PBEsol run on ordered AlAs0.5Sb0.5 (R3m), +1% uniaxial strain along [11-20] finished: energy relative to the unstrained cell = 0.678 meV/atom, uniaxial stress, positive in tension = 0.852 GPa
LDA run on NbWS2Se2 (P3m1) (remark: doubtful: it includes the strain energy of another functional's geometry) finished: energy of formation = -1.0 eV/atom